DFT results

otherwise H-passivated Si(110) surface, reaction GeH3* + H* → GeH2* + H2(g) (elimination from an adsorbed fragment; the group's H leaves with the other site's H) at two bonded surface atoms (Ge-GeH3 and Ge-H), in-plane supercell area 1.25 nm² by r2SCAN+rVV10 => zero-point energy difference between transition state and initial state -0.09 eV
Si(100)-(2×1):NH2,H (1 NH2 + 1 H per dimer, all NH2 on one side of the row), reaction N-H* + BCl3 → N-BCl2* + HCl (first ligand exchange), A_cell = 1.18 nm² by r2SCAN+rVV10 => change in zero-point energy from the adsorbed initial state to the transition state -0.11 eV, zero-point energy correction to the transition-state energy relative to the separated reactants 0.02 eV, ZPE(adsorbed pre-reaction complex) − ZPE(separated reactants) 0.13 eV, ZPE correction to the reaction energy from separated reactants to separated products -0.06 eV
clean (0001) surface of Ru, reaction TaCl5 → TaCl4* + Cl* (dissociative adsorption), in-plane supercell area 1.01 nm² by r2SCAN+rVV10 => change in activation energy on including ZPE, with the adsorbed state as the initial state 0.00 eV, zero-point energy correction to the transition-state energy relative to the separated reactants 0.01 eV, ZPE shift of the initial-state adsorption energy (before reaction) 0.01 eV, change in the product's energy relative to the separated reactants on including ZPE 0.01 eV
bare GaN(10-10), etch step COF2(g) → COF (on 1 Ga and 1 N) + F (on 1 Ga) (COF2 breaking its C-F bond), 0.99 nm² cell by r2SCAN+rVV10 (remark: the path starts from an adduct; the saddle covers only a later part of the step) => ΔE_ZPE, adsorbed reactant to TS -0.02 eV
otherwise H-terminated 4H-SiC(0001), reaction NH3(g) → NH2* + H* (dissociative adsorption) at two neighbouring top atoms (bare Si and bare Si), in-plane supercell area 0.98 nm² by r2SCAN+rVV10 => change in activation energy on including ZPE, with the adsorbed state as the initial state -0.13 eV
clean InAs(110), reaction Zn (adatom) + In (top layer) → Zn (top layer) + In (adatom) (an adatom's exchange into the top layer), 1.57 nm² cell by r2SCAN+rVV10 => zero-point energy difference between transition state and initial state -0.01 eV, ΔE_ZPE of the reaction -0.01 eV
bare monoclinic HfO2(-111), reaction SiMe3(NMe2) → SiMe3* + NMe2* (dissociative adsorption), 1.31 nm² cell by r2SCAN+rVV10 => change in activation energy on including ZPE, with the adsorbed state as the initial state -0.02 eV, zero-point energy correction to the transition-state energy relative to the separated reactants -0.02 eV, ZPE shift of the initial-state adsorption energy (before reaction) -0.01 eV, change in the product's energy relative to the separated reactants on including ZPE 0.00 eV
bare α-Al2O3(0001), etch step CH2F2(g) → CH2F (on 1 O) + F (on 1 Al) (CH2F2 breaking its C-F bond), 1.37 nm² cell by r2SCAN+rVV10 => ΔE_ZPE, adsorbed reactant to TS -0.04 eV, ZPE correction to the transition-state energy relative to the separated reactants 0.00 eV, zero-point energy term in the adsorption energy of the pre-reaction complex 0.04 eV, zero-point term in the energy of reaction, referenced to the separated reactants 0.06 eV
amorphous SiO2 with 4.1×10¹⁴ OH/cm², reaction O-H* + O-SiH(NMe2)2* → (O)2SiH(NMe2)* + HNMe2 (later ligand exchange; following O-H* + SiH(NMe2)3 → O-SiH(NMe2)2* + HNMe2; the grafted Si is bonded to one O of the surface), in-plane supercell area 1.45 nm² by r2SCAN+rVV10 (remark: one patch of a glass that a learned potential made) => zero-point energy difference between transition state and initial state 0.06 eV, change in the reaction energy on including ZPE, with the products fully separated -0.01 eV
clean (111) surface of Pd, reaction MoO2Cl2 → MoO2Cl* + Cl* (dissociative adsorption), in-plane supercell area 1.05 nm² by r2SCAN+rVV10 (remark: r2SCAN+rVV10's magnetism here may be an artefact) => change in activation energy on including ZPE, with the adsorbed state as the initial state 0.00 eV, zero-point energy correction to the transition-state energy relative to the separated reactants -0.01 eV, ZPE shift of the initial-state adsorption energy (before reaction) -0.01 eV, change in the product's energy relative to the separated reactants on including ZPE -0.01 eV
clean Cu(111) slab, etch step CH3F(g) → CH3 (on 3 Cu) + F (on 3 Cu) (CH3F breaking its C-F bond), 0.88 nm² slab cell by r2SCAN+rVV10 => ZPE(TS) − ZPE(adsorbed state) -0.14 eV, zero-point energy correction to the transition-state energy, relative to the separated reactants -0.11 eV, zero-point energy change upon adsorption prior to reaction 0.03 eV, zero-point correction to ΔEr, infinitely separated reactants to product -0.08 eV
hydroxylated cubic bixbyite Y2O3(111) with 3.1 bridging OH groups per nm², reaction OH* + EtSH → SEt* + H2O (surface group's replacement), in-plane supercell area 1.94 nm² by r2SCAN+rVV10 (remark: the saddle may be that of another motion) => change in activation energy on including ZPE, with the adsorbed state as the initial state -0.01 eV, zero-point energy correction to the transition-state energy relative to the separated reactants 0.00 eV
clean (111) surface of Ir, reaction H2O → OH* + H* (dissociative adsorption), in-plane supercell area 1.02 nm² by r2SCAN+rVV10 => change in activation energy on including ZPE, with the adsorbed state as the initial state -0.19 eV, zero-point energy correction to the transition-state energy relative to the separated reactants -0.10 eV, ZPE shift of the initial-state adsorption energy (before reaction) 0.09 eV, change in the product's energy relative to the separated reactants on including ZPE -0.05 eV
otherwise H-passivated Ge(110) surface, reaction GeH3CH3(g) → GeH2CH3* + H* (dissociative adsorption) at two bonded surface atoms (bare Ge and bare Ge), in-plane supercell area 1.36 nm² by r2SCAN+rVV10 => change in activation energy on including ZPE, with the adsorbed state as the initial state -0.04 eV, zero-point energy correction to the transition-state energy relative to the separated reactants -0.02 eV, ZPE shift of the initial-state adsorption energy (before reaction) 0.01 eV, change in the product's energy relative to the separated reactants on including ZPE 0.04 eV
clean (2×1)-reconstructed Ge0.875Sn0.125(001) under −1.9% epitaxial strain, matched to Ge, reaction BH3(g) → BH2* + H* (dissociative adsorption) at the two atoms of one dimer (bare Ge and bare Ge), in-plane supercell area 2.56 nm² by r2SCAN+rVV10 (remark: one random arrangement of the alloy) => change in activation energy on including ZPE, with the adsorbed state as the initial state -0.05 eV, zero-point energy correction to the transition-state energy relative to the separated reactants 0.03 eV, ZPE shift of the initial-state adsorption energy (before reaction) 0.09 eV
bare β-Si3N4(0001), etch step CF3I(g) → CF2 (on 1 N) + F (on 1 Si) + I (on 1 Si) (CF3I breaking its C-I bond), 1.50 nm² cell by r2SCAN+rVV10 (remark: the surface is metastable, as it has a lower form) => ΔE_ZPE, adsorbed reactant to TS -0.03 eV, ZPE correction to the transition-state energy relative to the separated reactants -0.01 eV, zero-point energy term in the adsorption energy of the pre-reaction complex 0.02 eV, zero-point term in the energy of reaction, referenced to the separated reactants 0.08 eV
clean Si(001)-(2×1) under −3.0% biaxial strain, reaction As (second layer) + Si (top layer) → As (top layer) + Si (second layer) (direct exchange between the top two layers; the two bonded atoms swap places directly, with no adatom or vacancy to help), in-plane supercell area 2.22 nm² by r2SCAN+rVV10 (remark: a bare dimer is flat rather than buckled in some state) => zero-point energy difference between transition state and initial state -0.01 eV, ΔE_ZPE of the reaction 0.02 eV
TiN(111), with a full layer of NH in the places of the next N, reaction N-TiCl3* + NH3 → N-TiCl2(NH2)* + HCl (co-reactant's ligand exchange; following N-H* + TiCl4 → N-TiCl3* + HCl; the grafted Ti is bonded to one N and two NH of the surface), in-plane supercell area 0.93 nm² by r2SCAN+rVV10 => change in activation energy on including ZPE, with the adsorbed state as the initial state -0.15 eV, zero-point energy correction to the transition-state energy relative to the separated reactants -0.08 eV, ZPE shift of the initial-state adsorption energy (before reaction) 0.07 eV, ZPE correction to the reaction energy, separated reactants → separated products -0.09 eV
bare monoclinic WO3(001), etch step NF3(g) → 2 F (each on 1 W) + NF (on 1 O) (NF3 breaking its N-F bond), 1.08 nm² cell by r2SCAN+rVV10 => ZPE(TS) − ZPE(adsorbed state) -0.03 eV, zero-point energy correction to the transition-state energy, relative to the separated reactants 0.02 eV, zero-point energy change upon adsorption prior to reaction 0.05 eV, zero-point correction to ΔEr, infinitely separated reactants to product 0.04 eV
H/GaN(0001) (adsorbed H outside the reacting site, 1 Sc atom in the nearest like top-layer site not bonded to it), reaction NH2* + H* → NH3(g) (recombinative desorption) at two neighbouring top atoms (Ga-NH2 and Ga-H), H adatoms at 0.75 per surface atom, 1.05 nm² cell by r2SCAN+rVV10 (remark: the surface rearranged as it relaxed) => zero-point energy difference between transition state and initial state -0.07 eV, change in the reaction energy on including ZPE, with the products fully separated -0.01 eV
fluorinated monoclinic ZrO2(-111), with 18.0 F per nm², etch step *ZrF5 + HCl(g) → *ZrF5-Cl + H (on 1 O) (HCl splitting its H-Cl bond), 1.33 nm² cell by r2SCAN+rVV10 (remark: the surface is metastable, as it has a lower form) => ΔE_ZPE, adsorbed reactant to TS 0.05 eV, ZPE correction to the transition-state energy relative to the separated reactants 0.10 eV, zero-point energy term in the adsorption energy of the pre-reaction complex 0.05 eV
clean (2×1)-reconstructed Si0.75Ge0.25(001) under −1.0% epitaxial strain, matched to Si, reaction GeH4(g) → GeH3* + H* (dissociative adsorption; GeH3 goes to the Ge atom and H to the Si atom) at the two atoms of one dimer (bare Si and bare Ge), in-plane supercell area 2.36 nm² by r2SCAN+rVV10 (remark: one random arrangement of the alloy; other bonds change too) => change in activation energy on including ZPE, with the adsorbed state as the initial state -0.03 eV, zero-point energy correction to the transition-state energy relative to the separated reactants 0.00 eV
clean (110) surface of InAs, etch step HBr(g) → Br (on 1 In) + H (on 1 As) (HBr splitting its H-Br bond, starting over In and As), 1.57 nm² slab cell by r2SCAN+rVV10 => ZPE(TS) − ZPE(adsorbed state) -0.08 eV, zero-point energy correction to the transition-state energy, relative to the separated reactants -0.05 eV, zero-point energy change upon adsorption prior to reaction 0.03 eV, zero-point correction to ΔEr, infinitely separated reactants to product 0.06 eV